First-principles data

Ti4CuZnN2 (#187) | r2SCAN | resistivity times mean free path along worst axis 40.6 ×10⁻¹⁶ Ω m²